DFT results

DFT-r2SCAN run on spinel zinc gallate finished: cell volume per atom = 10 Å³/atom
DFT-r2SCAN run on monoclinic Pb5CdSe6 [C2/m, #12] (remark: doubtful) finished: ⟨ε∞⟩ = 15.36, static refractive index n(0) averaged over directions = 3.919
r2SCAN50 run on rhombohedral In5NP2As2 [R3m, #160], -0.8% biaxial strain in the (0001) plane finished: calculated smallest direct gap = 1.391 eV, E_strained − E_unstrained = 1.552 meV/atom, mean in-plane stress σ∥ (positive = tensile) = -1.341 GPa
rVV10 run on tetragonal beryllium acetylide [P42/mnm, #136] finished: cell volume per atom = 10 Å³/atom